compound; symmetry; functional; mixing energy relative to Sc₂InN₃ and Sc₂AlN₃ in the P-3m1 structure [meV per atom]
InAlSc₄N₆; C2/m; BLYP; 28.16